Relaxed structures from a DFT study of the reaction N-H* + AlMeCl2 → N-AlCl2* + CH4 (first ligand exchange) on β-Si3N4(0001) with 6.0 NH2 and 6.0 NH per nm²

They can include metastable forms, forms that only their symmetry keeps from distorting, and reference structures, such as a clean host or a free molecule. Many lattices were held, and may come from another functional. Learned potentials proposed many of the starting structures, and made any amorphous part.

A slab (1 Al, 1 C, 2 Cl, 48 H, 69 N and 45 Si atoms), relaxed in r2SCAN+rVV10 with the first 60 atoms held:
166
Lattice="13.1581 0 0 -6.5791 11.3953 0 0 0 25" pbc="T T F"
H 10.907 0.976 6
H 6.859 1.361 6
H 1.971 1.461 6
H 4.328 4.775 6
H 0.28 5.159 6
H 8.55 5.26 6
H -2.251 8.573 6
H 6.859 8.958 6
H 1.971 9.058 6
H 4.546 1.866 6.36
H -0.657 2.727 6.36
H 9.269 3.005 6.359
H -2.033 5.664 6.36
H 5.922 6.525 6.36
H 2.689 6.803 6.359
H 4.546 9.463 6.36
H -0.657 10.323 6.36
H -3.89 10.602 6.359
N 8.772 0 7.197
Si 10.487 0.212 7.197
Si 7.731 1.379 7.197
Si 1.52 2.207 7.197
N -0.203 2.392 7.197
N 4.609 2.426 7.197
N 8.752 2.779 7.197
N 2.193 3.798 7.197
Si 3.908 4.011 7.197
Si 1.152 5.177 7.197
Si 8.099 6.006 7.197
N -1.97 6.225 7.197
N 6.376 6.191 7.197
N 2.173 6.577 7.197
N -4.386 7.597 7.197
Si -2.672 7.809 7.197
Si 7.731 8.975 7.197
Si 1.52 9.804 7.197
N -0.203 9.989 7.197
N 4.609 10.023 7.197
N -4.406 10.375 7.197
N 4.386 0 8.649
N 10.985 1.02 8.649
N 1.97 1.372 8.649
N 6.783 1.406 8.649
Si 5.059 1.591 8.649
Si -1.152 2.42 8.649
Si 9.251 3.586 8.649
N -2.193 3.799 8.649
N 4.406 4.818 8.649
N 0.203 5.205 8.649
N 8.549 5.171 8.649
Si -1.52 5.389 8.649
Si 5.427 6.218 8.649
Si 2.672 7.384 8.649
N 4.386 7.597 8.649
N -2.173 8.617 8.649
N 1.97 8.969 8.649
N 6.782 9.003 8.649
Si 5.059 9.188 8.649
Si -1.152 10.017 8.649
Si -3.908 11.183 8.649
N 8.77 0 10.119
Si 10.489 0.207 10.101
Si 7.738 1.393 10.101
Si 1.505 2.206 10.102
N -0.219 2.393 10.095
N 4.617 2.411 10.096
N 8.76 2.794 10.095
N 2.192 3.796 10.13
Si 3.912 3.995 10.099
Si 1.157 5.184 10.101
Si 8.089 6.007 10.101
N -1.961 6.214 10.094
N 6.363 6.188 10.093
N 2.18 6.586 10.09
N -4.385 7.598 10.127
Si -2.664 7.799 10.103
Si 7.74 8.986 10.103
Si 1.506 9.808 10.09
N -0.219 9.983 10.1
N 4.611 10.01 10.1
N -4.398 10.39 10.097
N 10.971 1.022 11.548
Si 5.418 6.198 11.549
Si 2.676 7.392 11.54
N 1.966 8.973 11.542
N 1.955 1.376 11.557
N 6.798 1.418 11.553
Si 5.082 1.584 11.558
Si -1.166 2.413 11.556
Si 9.246 3.604 11.559
N 4.405 4.801 11.553
N 0.215 5.223 11.555
N 8.53 5.177 11.555
Si -1.505 5.392 11.558
N 4.391 7.59 11.641
N -2.173 8.6 11.558
N 6.798 9.007 11.561
Si 5.078 9.182 11.553
Si -1.161 9.996 11.568
Si -3.907 11.201 11.558
N -2.193 3.805 11.65
N -2.185 11.391 11.657
N -0.159 2.415 12.937
N 4.572 2.454 12.937
N 8.743 2.739 12.942
N 6.422 6.207 12.933
N -2.004 6.263 12.939
N 2.19 6.518 12.939
N 4.58 10.062 12.933
N -4.407 10.333 12.943
Si 10.492 0.242 13.024
Si 7.718 1.375 13.026
Si 1.537 2.209 13.021
Si 3.897 4.015 13.013
Si 1.136 5.156 13.021
Si 8.12 6 13.023
Si -2.683 7.826 13.028
Si 7.741 8.961 13.017
Si 1.543 9.851 12.968
N -0.148 9.981 12.96
N 8.784 0.013 13.138
N 2.191 3.801 13.171
N 8.766 7.59 13.166
H 4.171 1.822 13.632
H 9.488 2.707 13.639
H -0.506 3.081 13.629
H -2.372 5.628 13.647
H 2.993 6.373 13.561
H -3.639 10.267 13.617
H 6.009 6.776 13.666
H -0.491 10.653 13.651
H 5.023 9.678 13.765
H 1.857 7.924 14.145
H 3.142 8.9 14.209
N 10.914 1.092 14.447
N 6.729 1.256 14.419
N 2.113 1.396 14.427
N 4.324 4.93 14.42
N 0.153 5.101 14.433
N 8.67 5.188 14.435
N -2.294 8.746 14.428
N 2.125 8.903 14.373
N 6.764 8.992 14.464
H 1.858 0.43 14.57
H 11.874 1.346 14.625
H 6.064 1.989 14.613
H 8.364 4.243 14.617
H 5.309 5.055 14.611
H -0.453 5.891 14.617
H -1.324 8.877 14.679
H 6.634 9.904 14.888
H 7.072 8.352 15.186
H 10.406 0.834 15.286
H 7.191 0.922 15.259
H 2.071 1.929 15.285
H 3.832 4.649 15.259
H 0.662 4.86 15.274
H 8.737 5.737 15.28
H -2.811 8.47 15.254
Al 2.015 9.051 16.309
H 3.677 7.101 16.476
H 4.517 8.645 16.615
Cl 0.127 8.134 16.773
C 3.609 8.104 16.914
Cl 2.031 11.141 16.852
H 3.649 7.99 18.002

A slab (1 Al, 1 C, 2 Cl, 48 H, 69 N and 45 Si atoms), relaxed in r2SCAN+rVV10 with the first 60 atoms held:
166
Lattice="13.1581 0 0 -6.5791 11.3953 0 0 0 25" pbc="T T F"
H 10.907 0.976 6
H 6.859 1.361 6
H 1.971 1.461 6
H 4.328 4.775 6
H 0.28 5.159 6
H 8.55 5.26 6
H -2.251 8.573 6
H 6.859 8.958 6
H 1.971 9.058 6
H 4.546 1.866 6.36
H -0.657 2.727 6.36
H 9.269 3.005 6.359
H -2.033 5.664 6.36
H 5.922 6.525 6.36
H 2.689 6.803 6.359
H 4.546 9.463 6.36
H -0.657 10.323 6.36
H -3.89 10.602 6.359
N 8.772 0 7.197
Si 10.487 0.212 7.197
Si 7.731 1.379 7.197
Si 1.52 2.207 7.197
N -0.203 2.392 7.197
N 4.609 2.426 7.197
N 8.752 2.779 7.197
N 2.193 3.798 7.197
Si 3.908 4.011 7.197
Si 1.152 5.177 7.197
Si 8.099 6.006 7.197
N -1.97 6.225 7.197
N 6.376 6.191 7.197
N 2.173 6.577 7.197
N -4.386 7.597 7.197
Si -2.672 7.809 7.197
Si 7.731 8.975 7.197
Si 1.52 9.804 7.197
N -0.203 9.989 7.197
N 4.609 10.023 7.197
N -4.406 10.375 7.197
N 4.386 0 8.649
N 10.985 1.02 8.649
N 1.97 1.372 8.649
N 6.783 1.406 8.649
Si 5.059 1.591 8.649
Si -1.152 2.42 8.649
Si 9.251 3.586 8.649
N -2.193 3.799 8.649
N 4.406 4.818 8.649
N 0.203 5.205 8.649
N 8.549 5.171 8.649
Si -1.52 5.389 8.649
Si 5.427 6.218 8.649
Si 2.672 7.384 8.649
N 4.386 7.597 8.649
N -2.173 8.617 8.649
N 1.97 8.969 8.649
N 6.782 9.003 8.649
Si 5.059 9.188 8.649
Si -1.152 10.017 8.649
Si -3.908 11.183 8.649
Si 10.493 0.2 10.103
Si 7.738 1.39 10.103
Si 1.505 2.208 10.102
N -0.22 2.391 10.095
N 4.619 2.415 10.094
N 8.76 2.792 10.094
N 2.193 3.799 10.133
Si 3.914 3.999 10.101
Si 1.158 5.188 10.102
Si 8.087 6.006 10.103
N -1.962 6.211 10.094
N 6.361 6.19 10.094
N 2.182 6.59 10.093
N -4.385 7.597 10.132
Si -2.664 7.797 10.102
Si 7.739 8.987 10.1
Si 1.505 9.804 10.102
N -0.219 9.989 10.092
N 4.616 10.008 10.095
N -4.399 10.39 10.093
N 2.193 11.394 10.135
Si 2.672 7.399 11.55
Si -1.168 10.011 11.548
N 4.384 0.005 11.638
N 10.993 0.998 11.559
N 1.949 1.377 11.556
N 6.797 1.423 11.558
Si 5.078 1.59 11.555
Si -1.163 2.406 11.558
Si 9.246 3.601 11.557
N -2.193 3.796 11.645
N 4.413 4.801 11.556
N 0.216 5.221 11.556
N 8.531 5.174 11.557
Si -1.505 5.383 11.555
Si 5.42 6.205 11.555
N -2.166 8.601 11.555
N 1.948 8.969 11.559
N 6.797 9.019 11.556
Si 5.078 9.184 11.555
Si -3.912 11.202 11.553
N 4.389 7.596 11.65
N -0.157 2.423 12.938
N 4.566 2.45 12.941
N 8.756 2.725 12.939
N -2.018 6.249 12.935
N 6.425 6.222 12.936
N 2.196 6.509 12.936
N -0.163 10.042 12.924
N 4.558 10.047 12.937
N -4.396 10.322 12.934
Si 10.478 0.23 13.027
Si 7.723 1.366 13.025
Si 1.536 2.207 13.021
Si 3.9 4.02 13.016
Si 1.143 5.154 13.019
Si 8.119 6.007 13.021
Si -2.678 7.823 13.018
Si 7.732 8.962 13.014
Si 1.528 9.819 13.016
N 8.774 0 13.185
N 2.195 3.796 13.18
N -4.383 7.597 13.181
H 4.135 1.816 13.617
H 9.514 2.68 13.622
H -0.5 3.094 13.626
H -2.43 5.617 13.623
H 2.988 6.395 13.574
H 6.088 6.907 13.615
H 4.184 9.41 13.638
H -3.636 10.273 13.615
H -0.5 10.729 13.601
H 1.784 7.908 14.181
N 10.915 1.125 14.429
N 6.732 1.286 14.435
N 2.106 1.376 14.422
N 4.335 4.94 14.416
N 0.147 5.106 14.427
N 8.673 5.177 14.429
N -2.226 8.726 14.42
N 1.945 8.899 14.417
N 6.73 8.907 14.421
H 5.319 5.139 14.546
H -0.518 5.859 14.547
H -1.241 8.934 14.52
H 1.804 0.42 14.554
H 11.89 1.342 14.582
H 6.047 2.018 14.569
H 8.37 4.223 14.57
H 6.089 9.679 14.551
H 10.446 0.847 15.281
H 7.24 1.088 15.289
H 2.047 1.906 15.282
H 3.905 4.621 15.276
H 0.652 4.935 15.288
H 8.631 5.713 15.286
H -2.616 8.381 15.288
H 7.237 8.71 15.274
H 4.191 7.799 15.772
Al 1.82 9.197 16.136
C 4.619 8.007 16.756
H 4.947 9.045 16.809
H 5.483 7.352 16.879
Cl 2.313 11.018 17.049
Cl 0.945 7.757 17.379
H 3.905 7.797 17.553

A slab (1 Al, 1 C, 2 Cl, 48 H, 69 N and 45 Si atoms), relaxed in r2SCAN+rVV10 with the first 60 atoms held:
166
Lattice="13.1581 0 0 -6.5791 11.3953 0 0 0 25" pbc="T T F"
H 10.907 0.976 6
H 6.859 1.361 6
H 1.971 1.461 6
H 4.328 4.775 6
H 0.28 5.159 6
H 8.55 5.26 6
H -2.251 8.573 6
H 6.859 8.958 6
H 1.971 9.058 6
H 4.546 1.866 6.36
H -0.657 2.727 6.36
H 9.269 3.005 6.359
H -2.033 5.664 6.36
H 5.922 6.525 6.36
H 2.689 6.803 6.359
H 4.546 9.463 6.36
H -0.657 10.323 6.36
H -3.89 10.602 6.359
N 8.772 0 7.197
Si 10.487 0.212 7.197
Si 7.731 1.379 7.197
Si 1.52 2.207 7.197
N -0.203 2.392 7.197
N 4.609 2.426 7.197
N 8.752 2.779 7.197
N 2.193 3.798 7.197
Si 3.908 4.011 7.197
Si 1.152 5.177 7.197
Si 8.099 6.006 7.197
N -1.97 6.225 7.197
N 6.376 6.191 7.197
N 2.173 6.577 7.197
N -4.386 7.597 7.197
Si -2.672 7.809 7.197
Si 7.731 8.975 7.197
Si 1.52 9.804 7.197
N -0.203 9.989 7.197
N 4.609 10.023 7.197
N -4.406 10.375 7.197
N 4.386 0 8.649
N 10.985 1.02 8.649
N 1.97 1.372 8.649
N 6.783 1.406 8.649
Si 5.059 1.591 8.649
Si -1.152 2.42 8.649
Si 9.251 3.586 8.649
N -2.193 3.799 8.649
N 4.406 4.818 8.649
N 0.203 5.205 8.649
N 8.549 5.171 8.649
Si -1.52 5.389 8.649
Si 5.427 6.218 8.649
Si 2.672 7.384 8.649
N 4.386 7.597 8.649
N -2.173 8.617 8.649
N 1.97 8.969 8.649
N 6.782 9.003 8.649
Si 5.059 9.188 8.649
Si -1.152 10.017 8.649
Si -3.908 11.183 8.649
N 8.771 0 10.127
Si 10.492 0.206 10.102
Si 7.738 1.393 10.102
Si 1.506 2.207 10.102
N -0.219 2.391 10.093
N 4.62 2.41 10.097
N 8.759 2.794 10.095
N 2.192 3.798 10.127
Si 3.914 3.995 10.101
Si 1.157 5.185 10.101
Si 8.088 6.007 10.101
N -1.962 6.214 10.092
N 6.363 6.189 10.092
N 2.18 6.587 10.089
N -4.384 7.598 10.129
Si -2.664 7.798 10.103
Si 7.74 8.987 10.104
Si 1.506 9.807 10.091
N -0.219 9.985 10.099
N 4.612 10.01 10.1
N -4.397 10.39 10.097
Si 2.678 7.391 11.54
N 1.963 8.971 11.543
N 10.975 1.017 11.55
N 1.958 1.379 11.555
N 6.8 1.416 11.559
Si 5.081 1.588 11.562
Si -1.163 2.413 11.555
Si 9.248 3.604 11.557
N -2.192 3.803 11.643
N 4.41 4.798 11.552
N 0.214 5.226 11.553
N 8.53 5.176 11.555
Si -1.506 5.39 11.555
Si 5.419 6.197 11.55
N 4.392 7.591 11.639
N -2.168 8.599 11.559
N 6.799 9.008 11.562
Si 5.079 9.181 11.555
Si -1.163 10 11.564
Si -3.909 11.203 11.558
N -2.187 11.394 11.656
N -0.152 2.428 12.932
N 4.58 2.457 12.944
N 8.756 2.734 12.94
N 6.424 6.21 12.932
N -2.023 6.254 12.934
N 2.193 6.517 12.935
N 4.57 10.058 12.931
N -4.411 10.333 12.941
Si 10.496 0.242 13.029
Si 7.728 1.376 13.025
Si 1.543 2.214 13.02
Si 3.903 4.023 13.023
Si 1.138 5.155 13.018
Si 8.118 6.002 13.023
Si -2.688 7.825 13.024
Si 7.734 8.965 13.023
Si 1.543 9.847 12.97
N -0.148 10 12.955
N 8.786 0.009 13.164
N 2.198 3.805 13.165
N 8.764 7.593 13.174
H 4.166 1.828 13.634
H 9.508 2.69 13.631
H -0.487 3.103 13.622
H -2.433 5.618 13.62
H 2.991 6.381 13.565
H -3.653 10.284 13.625
H -0.48 10.692 13.632
H 6.022 6.801 13.654
H 4.911 9.623 13.783
H 1.787 7.892 14.115
H 3.061 8.851 14.34
N 10.933 1.126 14.43
N 6.744 1.275 14.434
N 2.117 1.397 14.425
N 4.322 4.946 14.415
N 0.14 5.105 14.418
N 8.677 5.183 14.429
N -2.274 8.737 14.421
N 2.036 8.866 14.384
H 11.903 1.386 14.542
H -0.545 5.845 14.503
N 6.754 8.97 14.463
H 1.831 0.441 14.578
H 6.073 2.012 14.603
H 8.382 4.232 14.597
H 5.296 5.095 14.637
H -1.308 8.961 14.609
H 6.502 9.872 14.851
H 3.769 4.798 15.249
H 7.113 8.393 15.213
H 10.544 0.755 15.291
H 7.239 1.021 15.28
H 2.082 1.937 15.279
H 0.662 5.028 15.285
H 8.714 5.725 15.282
H -2.758 8.484 15.272
H -0.445 10.512 16.141
Al 1.718 9.056 16.294
C -0.023 9.758 16.813
Cl 2.067 7.013 16.917
H -0.76 8.954 16.915
Cl 3.403 10.284 16.871
H 0.062 10.226 17.801

A slab (1 Al, 1 C, 2 Cl, 48 H, 69 N and 45 Si atoms), relaxed in r2SCAN+rVV10 with the first 60 atoms held:
166
Lattice="13.1581 0 0 -6.5791 11.3953 0 0 0 25" pbc="T T F"
H 10.907 0.976 6
H 6.859 1.361 6
H 1.971 1.461 6
H 4.328 4.775 6
H 0.28 5.159 6
H 8.55 5.26 6
H -2.251 8.573 6
H 6.859 8.958 6
H 1.971 9.058 6
H 4.546 1.866 6.36
H -0.657 2.727 6.36
H 9.269 3.005 6.359
H -2.033 5.664 6.36
H 5.922 6.525 6.36
H 2.689 6.803 6.359
H 4.546 9.463 6.36
H -0.657 10.323 6.36
H -3.89 10.602 6.359
N 8.772 0 7.197
Si 10.487 0.212 7.197
Si 7.731 1.379 7.197
Si 1.52 2.207 7.197
N -0.203 2.392 7.197
N 4.609 2.426 7.197
N 8.752 2.779 7.197
N 2.193 3.798 7.197
Si 3.908 4.011 7.197
Si 1.152 5.177 7.197
Si 8.099 6.006 7.197
N -1.97 6.225 7.197
N 6.376 6.191 7.197
N 2.173 6.577 7.197
N -4.386 7.597 7.197
Si -2.672 7.809 7.197
Si 7.731 8.975 7.197
Si 1.52 9.804 7.197
N -0.203 9.989 7.197
N 4.609 10.023 7.197
N -4.406 10.375 7.197
N 4.386 0 8.649
N 10.985 1.02 8.649
N 1.97 1.372 8.649
N 6.783 1.406 8.649
Si 5.059 1.591 8.649
Si -1.152 2.42 8.649
Si 9.251 3.586 8.649
N -2.193 3.799 8.649
N 4.406 4.818 8.649
N 0.203 5.205 8.649
N 8.549 5.171 8.649
Si -1.52 5.389 8.649
Si 5.427 6.218 8.649
Si 2.672 7.384 8.649
N 4.386 7.597 8.649
N -2.173 8.617 8.649
N 1.97 8.969 8.649
N 6.782 9.003 8.649
Si 5.059 9.188 8.649
Si -1.152 10.017 8.649
Si -3.908 11.183 8.649
N 8.77 0 10.12
Si 10.49 0.208 10.101
Si 7.739 1.393 10.101
Si 1.505 2.206 10.103
N -0.219 2.393 10.095
N 4.617 2.41 10.095
N 8.76 2.794 10.095
N 2.192 3.797 10.128
Si 3.913 3.994 10.099
Si 1.157 5.184 10.101
Si 8.089 6.007 10.101
N -1.96 6.214 10.094
N 6.363 6.189 10.093
N 2.18 6.587 10.09
N -4.385 7.598 10.127
Si -2.664 7.798 10.103
Si 7.74 8.986 10.103
Si 1.506 9.808 10.091
N -0.219 9.983 10.1
N 4.611 10.01 10.1
N -4.398 10.39 10.096
N 10.972 1.02 11.549
Si 5.419 6.199 11.549
Si 2.676 7.393 11.54
N 1.966 8.973 11.544
N 1.956 1.377 11.556
N 6.799 1.417 11.552
Si 5.082 1.584 11.558
Si -1.166 2.413 11.557
Si 9.246 3.604 11.559
N -2.192 3.805 11.649
N 4.406 4.8 11.552
N 0.216 5.224 11.556
N 8.53 5.177 11.555
Si -1.505 5.392 11.559
N 4.391 7.59 11.64
N -2.172 8.599 11.558
N 6.798 9.006 11.561
Si 5.079 9.181 11.553
Si -1.16 9.995 11.568
Si -3.907 11.201 11.557
N -2.185 11.39 11.655
N -0.157 2.415 12.937
N 4.571 2.453 12.936
N 8.743 2.738 12.941
N 6.422 6.208 12.933
N -2.006 6.262 12.94
N 2.192 6.519 12.939
N 4.579 10.06 12.933
N -4.408 10.333 12.942
Si 10.492 0.241 13.026
Si 7.719 1.374 13.025
Si 1.539 2.209 13.021
Si 3.899 4.016 13.013
Si 1.138 5.157 13.022
Si 8.119 6 13.024
Si -2.684 7.827 13.028
Si 7.741 8.962 13.017
Si 1.543 9.85 12.97
N -0.148 9.982 12.961
N 8.785 0.012 13.139
N 2.193 3.802 13.169
N 8.766 7.59 13.165
H 4.166 1.821 13.628
H 9.486 2.708 13.64
H -0.503 3.079 13.631
H -2.383 5.628 13.645
H 2.995 6.375 13.561
H -3.641 10.268 13.617
H -0.489 10.658 13.65
H 6.012 6.782 13.664
H 5.015 9.671 13.766
H 1.851 7.924 14.153
H 3.136 8.897 14.223
N 10.917 1.089 14.449
N 6.729 1.255 14.418
N 2.119 1.396 14.424
N 4.326 4.931 14.42
N 0.153 5.105 14.433
N 8.669 5.187 14.436
N -2.297 8.75 14.427
N 2.119 8.903 14.381
N 6.764 8.993 14.464
H 1.865 0.43 14.573
H 11.877 1.343 14.626
H 6.058 1.984 14.607
H 8.366 4.241 14.618
H 5.311 5.058 14.611
H -0.468 5.885 14.602
H -1.327 8.891 14.674
H 6.626 9.908 14.879
H 7.081 8.364 15.192
H 10.411 0.829 15.289
H 7.189 0.923 15.259
H 2.1 1.928 15.283
H 3.836 4.647 15.259
H 0.662 4.885 15.281
H 8.734 5.735 15.282
H -2.809 8.471 15.256
Al 1.996 9.061 16.318
H 3.587 7.063 16.549
H 4.488 8.576 16.653
Cl 0.092 8.181 16.782
Cl 2.045 11.155 16.846
C 3.556 8.082 16.957
H 3.581 7.995 18.048

A slab (1 Al, 1 C, 2 Cl, 48 H, 69 N and 45 Si atoms), relaxed in r2SCAN+rVV10 with the first 60 atoms held:
166
Lattice="13.1581 0 0 -6.5791 11.3953 0 0 0 25" pbc="T T F"
H 10.907 0.976 6
H 6.859 1.361 6
H 1.971 1.461 6
H 4.328 4.775 6
H 0.28 5.159 6
H 8.55 5.26 6
H -2.251 8.573 6
H 6.859 8.958 6
H 1.971 9.058 6
H 4.546 1.866 6.36
H -0.657 2.727 6.36
H 9.269 3.005 6.359
H -2.033 5.664 6.36
H 5.922 6.525 6.36
H 2.689 6.803 6.359
H 4.546 9.463 6.36
H -0.657 10.323 6.36
H -3.89 10.602 6.359
N 8.772 0 7.197
Si 10.487 0.212 7.197
Si 7.731 1.379 7.197
Si 1.52 2.207 7.197
N -0.203 2.392 7.197
N 4.609 2.426 7.197
N 8.752 2.779 7.197
N 2.193 3.798 7.197
Si 3.908 4.011 7.197
Si 1.152 5.177 7.197
Si 8.099 6.006 7.197
N -1.97 6.225 7.197
N 6.376 6.191 7.197
N 2.173 6.577 7.197
N -4.386 7.597 7.197
Si -2.672 7.809 7.197
Si 7.731 8.975 7.197
Si 1.52 9.804 7.197
N -0.203 9.989 7.197
N 4.609 10.023 7.197
N -4.406 10.375 7.197
N 4.386 0 8.649
N 10.985 1.02 8.649
N 1.97 1.372 8.649
N 6.783 1.406 8.649
Si 5.059 1.591 8.649
Si -1.152 2.42 8.649
Si 9.251 3.586 8.649
N -2.193 3.799 8.649
N 4.406 4.818 8.649
N 0.203 5.205 8.649
N 8.549 5.171 8.649
Si -1.52 5.389 8.649
Si 5.427 6.218 8.649
Si 2.672 7.384 8.649
N 4.386 7.597 8.649
N -2.173 8.617 8.649
N 1.97 8.969 8.649
N 6.782 9.003 8.649
Si 5.059 9.188 8.649
Si -1.152 10.017 8.649
Si -3.908 11.183 8.649
N 8.771 0 10.126
Si 10.491 0.207 10.102
Si 7.738 1.394 10.103
Si 1.505 2.207 10.103
N -0.219 2.391 10.094
N 4.62 2.41 10.097
N 8.759 2.794 10.094
N 2.192 3.797 10.126
Si 3.913 3.994 10.1
Si 1.157 5.184 10.101
Si 8.089 6.008 10.101
N -1.963 6.214 10.092
N 6.363 6.19 10.093
N 2.179 6.588 10.089
N -4.385 7.599 10.129
Si -2.664 7.799 10.104
Si 7.739 8.987 10.104
Si 1.506 9.808 10.091
N -0.218 9.984 10.1
N 4.611 10.01 10.1
N -4.398 10.39 10.097
Si 5.417 6.197 11.549
Si 2.676 7.391 11.54
N 1.968 8.975 11.543
N 10.973 1.019 11.551
N 1.957 1.378 11.555
N 6.804 1.417 11.559
Si 5.085 1.587 11.562
Si -1.164 2.413 11.556
Si 9.246 3.604 11.556
N -2.193 3.804 11.644
N 4.405 4.8 11.551
N 0.213 5.225 11.552
N 8.53 5.177 11.554
Si -1.507 5.39 11.555
N 4.39 7.59 11.638
N -2.17 8.599 11.56
N 6.797 9.008 11.562
Si 5.077 9.18 11.553
Si -1.16 9.997 11.566
Si -3.905 11.203 11.557
N -2.183 11.393 11.658
N -0.154 2.424 12.933
N 4.575 2.46 12.938
N 8.75 2.736 12.939
N 6.422 6.209 12.931
N -2.02 6.255 12.935
N 2.188 6.518 12.935
N 4.57 10.054 12.934
N -4.406 10.333 12.94
Si 10.494 0.239 13.026
Si 7.723 1.377 13.036
Si 1.542 2.213 13.02
Si 3.898 4.022 13.019
Si 1.134 5.157 13.018
Si 8.117 6.001 13.022
Si -2.684 7.826 13.029
Si 7.74 8.964 13.018
Si 1.545 9.846 12.972
N -0.145 9.985 12.956
N 8.785 0.01 13.172
N 2.193 3.805 13.165
N 8.764 7.592 13.171
H 4.176 1.83 13.634
H 9.49 2.714 13.641
H -0.488 3.103 13.621
H -2.417 5.619 13.627
H 2.985 6.382 13.566
H -3.641 10.271 13.616
H 6.005 6.767 13.669
H -0.496 10.64 13.657
H 4.999 9.66 13.769
H 1.808 7.906 14.153
H 3.111 8.851 14.249
N 10.95 1.105 14.431
N 6.743 1.298 14.429
N 2.118 1.398 14.424
N 4.319 4.941 14.417
N 0.137 5.101 14.419
N 8.664 5.184 14.434
N -2.291 8.735 14.43
N 2.091 8.879 14.38
H 11.918 1.373 14.546
H -0.53 5.855 14.525
N 6.764 9.006 14.468
H 1.862 0.433 14.572
H 6.052 2.003 14.628
H 8.354 4.239 14.613
H 5.295 5.058 14.647
H -1.337 8.963 14.672
H 6.622 9.929 14.865
H 3.764 4.775 15.247
H 7.103 8.4 15.205
H 7.06 0.804 15.252
H 10.534 0.794 15.299
H 2.099 1.932 15.282
H 0.661 4.997 15.281
H 8.719 5.731 15.282
H -2.81 8.497 15.264
Al 1.897 9.121 16.3
H 4.314 10.033 16.461
Cl -0.039 9.999 16.633
Cl 1.945 7.056 16.936
C 3.371 10.193 16.998
H 3.146 11.266 16.979
H 3.559 9.937 18.046

A slab (1 Al, 1 C, 2 Cl, 48 H, 69 N and 45 Si atoms), relaxed in r2SCAN+rVV10 with the first 60 atoms held:
166
Lattice="13.1581 0 0 -6.5791 11.3953 0 0 0 25" pbc="T T F"
H 10.907 0.976 6
H 6.859 1.361 6
H 1.971 1.461 6
H 4.328 4.775 6
H 0.28 5.159 6
H 8.55 5.26 6
H -2.251 8.573 6
H 6.859 8.958 6
H 1.971 9.058 6
H 4.546 1.866 6.36
H -0.657 2.727 6.36
H 9.268 3.005 6.359
H -2.033 5.664 6.36
H 5.922 6.525 6.36
H 2.69 6.803 6.359
H 4.546 9.463 6.36
H -0.657 10.323 6.36
H -3.89 10.602 6.359
N 8.772 0 7.197
Si 10.487 0.212 7.197
Si 7.731 1.378 7.197
Si 1.52 2.207 7.197
N -0.203 2.392 7.197
N 4.609 2.426 7.197
N 8.752 2.779 7.197
N 2.193 3.798 7.197
Si 3.908 4.011 7.197
Si 1.152 5.177 7.197
Si 8.099 6.006 7.197
N -1.97 6.225 7.197
N 6.376 6.19 7.197
N 2.173 6.577 7.197
N -4.386 7.597 7.197
Si -2.672 7.809 7.197
Si 7.731 8.975 7.197
Si 1.52 9.804 7.197
N -0.203 9.989 7.197
N 4.609 10.023 7.197
N -4.406 10.375 7.197
N 4.386 0 8.649
N 10.985 1.02 8.649
N 1.97 1.372 8.649
N 6.782 1.406 8.649
Si 5.059 1.591 8.649
Si -1.152 2.42 8.649
Si 9.251 3.586 8.649
N -2.193 3.798 8.649
N 4.406 4.818 8.649
N 0.203 5.205 8.649
N 8.549 5.171 8.649
Si -1.52 5.39 8.649
Si 5.427 6.218 8.649
Si 2.672 7.384 8.649
N 4.386 7.597 8.649
N -2.173 8.617 8.649
N 1.97 8.969 8.649
N 6.782 9.003 8.649
Si 5.059 9.188 8.649
Si -1.152 10.017 8.649
Si -3.908 11.183 8.649
N 8.77 -0.001 10.125
Si 10.49 0.207 10.102
Si 7.738 1.393 10.103
Si 1.505 2.206 10.103
N -0.219 2.391 10.094
N 4.619 2.41 10.097
N 8.76 2.794 10.094
N 2.192 3.797 10.13
Si 3.914 3.994 10.1
Si 1.157 5.185 10.1
Si 8.089 6.008 10.102
N -1.962 6.214 10.093
N 6.363 6.19 10.093
N 2.181 6.587 10.09
N -4.384 7.598 10.128
Si -2.664 7.799 10.105
Si 7.74 8.987 10.104
Si 1.505 9.807 10.092
N -0.219 9.984 10.1
N 4.612 10.01 10.101
N -4.398 10.39 10.097
N 10.971 1.018 11.55
Si 2.677 7.393 11.54
N 1.962 8.972 11.546
N 1.957 1.377 11.555
N 6.802 1.418 11.557
Si 5.084 1.585 11.56
Si -1.166 2.412 11.554
Si 9.247 3.603 11.556
N -2.192 3.804 11.644
N 4.407 4.802 11.552
N 0.214 5.225 11.553
N 8.53 5.176 11.554
Si -1.507 5.39 11.556
Si 5.42 6.2 11.55
N 4.391 7.592 11.644
N -2.169 8.597 11.562
N 6.798 9.007 11.562
Si 5.08 9.184 11.557
Si -1.162 9.998 11.566
Si -3.907 11.201 11.558
N -2.186 11.391 11.656
N -0.154 2.424 12.93
N 4.569 2.455 12.935
N 8.752 2.735 12.937
N 6.422 6.21 12.934
N -2.014 6.255 12.939
N 2.192 6.513 12.935
N 4.573 10.064 12.933
N -4.409 10.332 12.941
Si 10.49 0.246 13.03
Si 7.721 1.379 13.034
Si 1.54 2.209 13.02
Si 3.9 4.018 13.014
Si 1.137 5.152 13.015
Si 8.119 6.001 13.023
Si -2.682 7.825 13.032
Si 7.737 8.962 13.022
Si 1.54 9.848 12.973
N -0.151 9.989 12.958
N 8.78 0.01 13.168
N 2.195 3.801 13.171
N 8.767 7.591 13.173
H 4.171 1.824 13.631
H 9.495 2.701 13.636
H -0.497 3.092 13.621
H -2.421 5.618 13.626
H 2.993 6.367 13.559
H 6.032 6.821 13.647
H -3.648 10.278 13.622
H -0.493 10.66 13.65
H 4.914 9.634 13.787
H 1.801 7.893 14.113
H 3.088 8.849 14.285
N 10.929 1.131 14.43
N 6.735 1.303 14.422
N 2.108 1.392 14.426
N 4.326 4.937 14.417
N 0.144 5.097 14.419
N 8.672 5.182 14.431
N -2.285 8.73 14.436
N 2.065 8.864 14.379
H 11.903 1.369 14.549
H -0.528 5.842 14.55
N 6.758 8.959 14.462
H 1.832 0.432 14.574
H 6.056 2.021 14.617
H 8.37 4.234 14.606
H 5.312 5.082 14.594
H -1.337 8.985 14.668
H 6.494 9.856 14.854
H 7.132 8.388 15.21
H 7.077 0.842 15.254
H 10.529 0.768 15.289
H 2.072 1.926 15.284
H 3.849 4.648 15.262
H 0.644 4.909 15.279
H 8.713 5.727 15.281
H -2.808 8.506 15.271
Al 1.841 9.04 16.302
H 2.612 6.612 16.56
Cl 0.039 10.155 16.657
H 0.864 6.732 16.823
Cl 3.603 10.171 16.838
C 1.824 7.226 17.013
H 1.984 7.208 18.096
